ordered InSb0.75As0.25 (space group P-43m, cubic), (110) face / r2SCAN+rVV10 / χ (semilocal DFT) 4.59 eV / semilocal IP 4.74 eV
Ti2CuSi2 (space group C2/m, monoclinic), (112) face / DFT-r2SCAN / electron work function 4.65 eV
Sc4HfN4 (space group R-3m), (0001) surface / DFT-r2SCAN / surface energy per unit area 1.61 J/m²
NbVP (space group Pnma, orthorhombic), (101) face / DFT-r2SCAN / surface energy per unit area 2.30 J/m²